According to r2SCAN, an O atom (neighbours Ga at 1.88 Å (which has 4 O), Zn at 1.98 Å (4 O), In at 2.11 Å (5 O)) in amorphous InGaZnO4 (cooled at 270 K/ps) (defect-free, quenched sample 7) (remark: not checked against measurements; a learned potential made the glass) has an O 1s binding energy shift in the initial-state approximation, relative to the O mean in the pristine film of 0.00 eV.